First-principles data

GeO2/Ge(001) interface with a nearby oxygen vacancy (0.8 Å into the Ge from interface 2, at a site bonded to 2 Ge) was studied in hybrid DFT (HSE06) (remark: one site in one model; one charge is only metastable; not converged with the cell's size; this method missed its lab check), where its vertical charge transition level above the Ge VBM (charge -1 → 0) equals 0.75 eV, its reorganisation energy released in charge state 0 after vertical charge transition from -1 equals 0.09 eV and its mass-weighted atomic displacement on charge capture or emission, ΔQ (0/-1) equals 2.9 amu^½ Å.
Within hybrid DFT (HSE06), germanium dangling bond with two Ge neighbors and one O neighbor, near the interface between Ge(001) and HfO2 (0.3 Å deep in Ge, interface 2, bottom Ge(001)/HfO2 interface) (remark: one site in one model; this method failed its lab check on Si and SiC) is found to have a vertical charge transition level above the Ge VBM (charge 0 → -1) of 0.49 eV, a reorganisation energy released in charge state -1 after vertical charge transition from 0 of 0.46 eV and a mass-weighted atomic displacement on charge capture or emission, ΔQ (0/-1) of 4.6 amu^½ Å.